First-principles data

PBE+D3(BJ) run on CdSe (space group P3221), on the lattice of HgSe finished: average nearest-neighbor distance ⟨d_NN⟩ = 2.687 angstrom, average of the 2 shortest interatomic distances from the Cd site = 2.687 angstrom
SevenNet-l3i5 (machine-learned potential) run on MgHgO2 (space group P3m1) finished: second-order elastic constant C44 = 21.67 GPa
GW (G0W0@LDA) run on h-BN (space group P63/mmc, no. 194), under uniaxial strain of +1% in the [1-100] direction finished: theoretical energy gap = 4.9 eV [experimental value: unstrained BN (hexagonal (α-BN), P63/mmc): band gap = 6.0 eV (approximate)]
PET-OMat-S (machine-learned potential) run on Fe2MnNi3 (space group P4/mmm, no. 123) (remark: without LO-TO splitting) finished: top zone-centre optical mode = 276 1/cm
DFT-LDA run on Cd3S2Te (space group P3m1, no. 156), (0001) biaxial strain, ε = -3% finished: a = 4.100 angstrom, unit-cell edge length c = 10.70 angstrom, mass per unit volume = 5.639 g cm⁻³, average nearest-neighbor distance ⟨d_NN⟩ = 2.524 angstrom, shortest Te–neighbor distance in the first coordination shell = 2.704 angstrom, maximum distance from Te to its first-shell neighbors = 2.760 angstrom
r²SCAN+rVV10 run on rock-salt ZrN (space group Fm-3m) finished: electronic DOS in a window of about ±0.2 eV centered on the Fermi energy = 0.325 states/eV per atom, mean carrier speed at the Fermi energy = 10.45 10⁵ m/s
GW (G0W0@LDA) run on ordered Sn0.5Si0.5O2 (space group Cmmm, no. 65), under uniaxial strain of -0.5% in the [100] direction finished: theoretical smallest valence-to-conduction band gap at the same k-point = 3.891 eV
PET-MAD-S 1.6 (machine-learned potential) run on HfO5W (space group Pmn21, no. 31) finished: average volume per atom = 14 Å³/atom